First-principles data

Calculations on the rubidium calcium bromide Rb$_{2}$Ca$_{3}$Br$_{8}$ in C2/m, monoclinic with r2SCAN+rVV10 yield a NN Ca–Br separation of 2.85 angstrom and a NN Rb–Br separation of 3.35 angstrom.